monoclinic zirconia (P2₁/c), point defect La(Zr), net spin 1 μB at charge 0 and 0 μB at charge -1 by r²SCAN (remark: the same atoms are lower as another defect; from an extrapolated curve; such values missed their lab check) => E_rel (q = 0, from the q = -1 geometry) 0.73 eV, S (q = 0, from the q = -1 geometry) 20
B1 magnesium oxide, point defect C(O), net spin 2 μB at charge 0 and 1 μB at charge -1 by HISS (remark: such values missed their lab check) => E_rel (q = 0, from the q = -1 geometry) 1.27 eV, S (q = 0, from the q = -1 geometry) 19, effective phonon frequency ħΩ for charge state 0 in the 0/-1 configuration coordinate diagram 60 meV, E_rel (q = -1, from the q = 0 geometry) 1.29 eV, S (q = -1, from the q = 0 geometry) 19, effective phonon frequency ħΩ for charge state -1 in the 0/-1 configuration coordinate diagram 61 meV
3C-SiC (F-43m), Ga on Si's site, net spin 1 μB at charge 0 and 0 μB at charge -1 by HISS (remark: from an extrapolated curve; such values missed their lab check) => E_rel (q = 0, from the q = -1 geometry) 0.39 eV, S (q = 0, from the q = -1 geometry) 8.0